Simulation summary

Crystal	Symmetry	System	Theory	Remark	Result
hcp cobalt	P6$_3$/mmc, no. 194	(0001) in-plane biaxial strain of -1.2%	PET-OMat-S (machine-learned potential)	-	lowest optical phonon frequency at Γ (imaginary shown as negative) 159.2 cm^-1
CaIn$_2$BiP (calcium indium bismuth phosphide)	P6$_3$mc, no. 186	-	PBE+D4	-	mean atomic volume 29.5 A^3/atom
ordered Sn$_{0.25}$Si$_{0.75}$S$_2$	C2, no. 5	+5.4% shear deformation between [010] and [001]	PW91	doubtful	m$_h$* (harmonic average over directions) 1.538 mₑ
bromide of Millon's base (Hg$_2$NBr)	R3m, no. 160	at 2 gigapascals	PBE+D3(BJ)	-	length of lattice vector a 3.852 angstrom; unit cell dimension c 21.54 angstrom; calculated density 8.907 g cm⁻³; ⟨d$_{NN}$⟩ 2.330 angstrom; min. Br–1NN distance 2.833 angstrom; maximum first-shell bond length around bromine 2.833 angstrom
LaPrCl$_6$ (lanthanum praseodymium chloride)	P$\bar{6}$, no. 174	(0001) in-plane biaxial strain of +1.6%	GGA-PBEsol	-	maximum local spin moment 1.915 Bohr magnetons; strain energy per atom 1.434 meV atom⁻¹; average in-plane normal stress (+ tensile, − compressive) 0.650 GPa
La$_3$Ti$_2$N$_3$O$_4$	I$\bar{4}$m2, no. 119	at 4 gigapascals	GGA-PBEsol	-	calculated band gap E$_g$ 0.94 eV
niobium dioxide (NbO$_2$)	C2/m, no. 12	(100) in-plane biaxial strain of -1.2%	WC	-	electronic density of states near the Fermi level (within about 0.4 eV) 0.316 states/eV per atom
WMo$_2$C$_3$ (tungsten molybdenum carbide)	P$\bar{6}$m2, no. 187	at 9 gigapascals	GGA-PBEsol	-	lowest optical phonon frequency at Γ (imaginary shown as negative) 174.9 cm^-1